When electrons in ZrSnO4 (space group I-4m2) is calculated with HSE06 with spin–orbit coupling, the 300 K Seebeck coefficient when doped to 1e+18 carriers per cubic centimeter is -401 μV K⁻¹, the 300 K Seebeck coefficient when doped to 1e+19 carriers per cubic centimeter is -210 μV K⁻¹ and the 300 K Seebeck coefficient when doped to 1e+20 carriers per cubic centimeter is -67 μV K⁻¹.
We ran r²SCAN+U on NiGeO3 (space group R-3) and found that its phonon contribution to the Helmholtz free energy (T = 50 K) is 75 meV/atom, its phonon contribution to the Helmholtz free energy (T = 100 K) is 75 meV/atom, its phonon contribution to the Helmholtz free energy (T = 200 K) is 69 meV/atom, its phonon contribution to the Helmholtz free energy (T = 298 K) is 56 meV/atom, its phonon contribution to the Helmholtz free energy (T = 600 K) is -17 meV/atom and its phonon contribution to the Helmholtz free energy (T = 1000 K) is -167 meV/atom.